r2SCAN+rVV10 run on clean AlN(000-1) with a 2×2 Al-adatom reconstruction, reaction CBr4(g) → CBr3* + Br* (dissociative adsorption; CBr3 goes to the Al adatom and Br to the N rest atom) at an adatom and the nearest rest atom (bare Al and bare N), in-plane supercell area 1.00 nm² finished: formed C-Al bond length in the final state (FS) = 2.00 Å, formed Br-N bond length in the final state (FS) = 1.93 Å